Simulation summary

Compound	Space group	System	Theory	Wavenumber of the lowest-lying optical phonon at the Brillouin zone centre (negative if imaginary) [cm^-1]
ordered CdS0.25Se0.25Te0.5	R3m, rhombohedral	+1% biaxial strain in the (0001) plane, other dimensions held	r2SCAN	25.02
ZrS2	R-3m, rhombohedral	-	r2SCAN+D3(BJ)	20.72
LaTaO4	I4_1/amd, tetragonal	-	PBEsol	78.09
ordered K0.2Na0.8F	R-3m, rhombohedral	-	r2SCAN	81.91